formula, symmetry, system, observed, functional, remark, result
Nb4CN3, No. 12, C2/m atomic arrangement, -, DFT (r2SCAN), -, DOS within ~0.4 eV of EF 0.318 states/eV per atom
Zr2Ti2Hf3Si5, C2, at 4.5 GPa, -, DFT (r2SCAN), -, DOS within ~0.4 eV of EF 0.608 states/eV per atom
WTa3Se8, No. 44, -, -, PBE+D3(BJ), doubtful, DOS within ~0.4 eV of EF 0.559 states/eV per atom
MoTiSr3O7, No. 107, -, -, DFT (PBEsol), -, DOS within ~0.4 eV of EF 0.217 states/eV per atom
Ni8GeSi7, Pm, -, -, SCAN, -, DOS within ~0.4 eV of EF 0.264 states/eV per atom
TiTa3Co8, P3m1, "+1.5% uniaxial strain along [0001], other dimensions held", -, DFT-LDA, -, DOS within ~0.4 eV of EF 1.413 states/eV per atom; strain energy 3.581 meV per atom; uniaxial stress (tension positive) 6.729 GPa
MnFeNaO4, No. 74, +1.5% uniaxial strain parallel to [001], -, DFT (PBE), -, DOS within ~0.4 eV of EF 0.359 states/eV per atom; spin polarization ratio near the Fermi energy -10.26 %; largest local magnetic moment (spin contribution) 3.814 μ_B; strain energy 0.601 meV per atom; uniaxial stress (tension positive) 0.964 GPa
Bi2Se, No. 164, -, -, DFT (PBEsol), doubtful, DOS within ~0.4 eV of EF 0.436 states/eV per atom
Sn2Nb, No. 70, +2.4% uniaxial strain parallel to [001], -, DFT (PBEsol), -, DOS within ~0.4 eV of EF 0.538 states/eV per atom; strain energy 6.254 meV per atom; uniaxial stress (tension positive) 3.694 GPa
W2SO9, No. 65, at a pressure of 1.5 GPa, -, DFT (PBE), -, DOS within ~0.4 eV of EF 0.145 states/eV per atom
Ta3Nb5C8, P3m1, on the lattice of Ta3Nb5N8, -, DFT (PBEsol), -, DOS within ~0.4 eV of EF 0.687 states/eV per atom
rhombohedral Sb, -, -, -, DFT (PBE), doubtful, DOS within ~0.4 eV of EF 0.136 states/eV per atom
CoMoB, No. 62, "(010) biaxial strain, ε = +0.5%", -, DFT (PBE), -, DOS within ~0.4 eV of EF 0.566 states/eV per atom; strain energy 0.759 meV per atom; mean in-plane stress σ∥ (positive = tensile) 2.364 GPa
Sn2CoMn, No. 191, -, -, DFT (PBEsol), doubtful, DOS within ~0.4 eV of EF 0.754 states/eV per atom; spin polarization ratio near the Fermi energy -8.10 %
Bi2Sc2AsCl, No. 156, at the lattice parameters of Lu2Bi2AsCl, -, r2SCAN+D3(BJ), -, DOS within ~0.4 eV of EF 0.690 states/eV per atom
HfTa5C3Si3, No. 8, -, -, DFT (PBE), -, DOS within ~0.4 eV of EF 0.396 states/eV per atom
Sn3TiS4Te4, No. 160, -, -, DFT (PBEsol), -, DOS within ~0.4 eV of EF 0.391 states/eV per atom
AlB2As3, No. 156, "(0001) biaxial strain, ε = +0.8%", -, rVV10, -, DOS within ~0.4 eV of EF 0.232 states/eV per atom; strain energy 1.896 meV per atom; mean in-plane stress σ∥ (positive = tensile) 2.117 GPa
NbZrHf2O8, No. 25, "(001) biaxial strain, ε = +1%", -, DFT (PBEsol), "doubtful: the average over energy may be far from the value at the Fermi level itself, and can even change the other way", DOS within ~0.4 eV of EF 0.251 states/eV per atom
perovskite FeSrO3, -, "AFM, alternating (111) planes", "FeSrO3 (perovskite, Pm-3m): ordered moment 2.7 μB (for Fe, 77 K, helical spin structure)", PW91, -, DOS within ~0.4 eV of EF 0.319 states/eV per atom; largest local magnetic moment (spin contribution) 2.789 μ_B
In2AuNi, No. 10, -, -, DFT (PBEsol), -, DOS within ~0.4 eV of EF 0.383 states/eV per atom
Sn2CuAu, No. 148, "ε_biax = +2% in the (0001) plane, all other strains zero", -, PW91, -, DOS within ~0.4 eV of EF 0.370 states/eV per atom; strain energy 7.958 meV per atom; mean in-plane stress σ∥ (positive = tensile) 2.721 GPa
Fe9Co5Ni2, P4/mmm, "-3.6% uniaxial strain along [100], other dimensions held", -, DFT (PBEsol), -, DOS within ~0.4 eV of EF 0.963 states/eV per atom; spin polarization ratio near the Fermi energy -56.66 %; largest local magnetic moment (spin contribution) 2.613 μ_B; uniaxial stress (tension positive) -9.882 GPa
Co2MnWP2, No. 31, "(100) biaxial strain, ε = +3%", -, DFT (PBEsol), -, DOS within ~0.4 eV of EF 0.719 states/eV per atom; spin polarization ratio near the Fermi energy 5.37 %; largest local magnetic moment (spin contribution) 2.839 μ_B; strain energy 17.56 meV per atom; mean in-plane stress σ∥ (positive = tensile) 8.007 GPa
GaCuSi, No. 129, -, -, DFT (PBE), doubtful, DOS within ~0.4 eV of EF 0.286 states/eV per atom; total-energy difference E − E(ordered F-43m) -23.56 meV per atom
WMo3Te8, Pm, "+2% uniaxial strain along [010], other dimensions held", -, PBE+D3(BJ), -, DOS within ~0.4 eV of EF 0.347 states/eV per atom; strain energy 3.746 meV per atom; uniaxial stress (tension positive) 2.547 GPa
CoGa3, P42/mnm, -, -, DFT (PBE), "doubtful: the average over energy may be far from the value at the Fermi level itself, and can even change the other way", DOS within ~0.4 eV of EF 0.391 states/eV per atom
SnCoRu2, No. 221, -, -, DFT (PBEsol), -, DOS within ~0.4 eV of EF 1.276 states/eV per atom; spin polarization ratio near the Fermi energy -23.45 %; largest local magnetic moment (spin contribution) 2.021 μ_B; total-energy difference E − E(ordered Fm-3m) 37.20 meV per atom
In2CuSn3, P63/mmc, on the lattice of Au2CuSn3, -, PBE+SOC, doubtful, DOS within ~0.4 eV of EF 0.424 states/eV per atom
Nb2W2S7Se, P3m1, -1.5% uniaxial strain along [1-100], -, PBE+D3(BJ), doubtful, DOS within ~0.4 eV of EF 0.362 states/eV per atom
VMo2WS8, No. 25, "(001) biaxial strain, ε = +3%", -, DFT-LDA, -, DOS within ~0.4 eV of EF 0.248 states/eV per atom
Y2GaAs3, No. 63, at a pressure of 6 GPa, -, AM05, -, DOS within ~0.4 eV of EF 0.203 states/eV per atom